Simulation summary

In$_4$P$_3$Te (No. 221) was studied in DFT (LDA) (remark: doubtful: the cell and its end members may not have kept one structure), where its excess enthalpy over a mechanical mixture of Fm$\bar{3}$m InTe and Fm$\bar{3}$m InP equals 86.52 meV per atom.